Simulation summary

LDA run on Mo₃Si₄Ge₂ [C2] (remark: doubtful: it includes the strain energy of another functional's geometry) finished: energy of mixing from MoSi2 and MoGe2 in the P6222 structure = 20.93 meV/atom